| Compound | System | Theory | Remark | Result |
|---|---|---|---|---|
| aqueous cleavage of the Si-O bond of Si(OH)3-OAs(OH)2 (a cluster model of arsenic-doped oxide) by acid hydrolysis with H3O⁺ | 3 added explicit waters, c(etchant) = 1 mol/L, along the associative path | ωB97M-V/SMD//B3LYP-D4 | this method missed its lab check; probably too high, as the hydronium must stay beside the bond | ΔG‡ component at 25 °C from the electronic energy in vacuum -57.2 kJ mol⁻¹; implicit solvation term in ΔG‡ (25 °C) 65.9 kJ mol⁻¹; contribution of the zero-point energy change to the free energy of activation at 25 °C 8.4 kJ mol⁻¹; finite-temperature enthalpy correction to the Gibbs free energy barrier (without ZPVE) at 25 °C -6.5 kJ mol⁻¹; entropic component of the activation free energy (−TΔS, 25 °C) 67.5 kJ mol⁻¹ |
| a-InGaZnO₄ cooled at a rate of 3 × 10¹² K/s | Zn atom (neighbours O at 1.87, 1.89, 2.13 and 2.18 Å; nearest metal Zn at 2.85 Å; 2.38 Å from the defect) at an O vacancy (charge +2; the missing O was bonded to 1 In, 2 Ga and 1 Zn; nearest metals In at 2.2 Å, Zn at 2.4 Å, Ga at 2.5 Å, Ga at 2.8 Å and In at 3.1 Å) | r²SCAN ΔSCF | not checked against measurements; a learned potential made the glass; without the cell's charged background, about 0.2 eV higher per unit of positive charge | ΔEB(Zn 2p) with respect to the pristine-film Zn average 0.54 eV |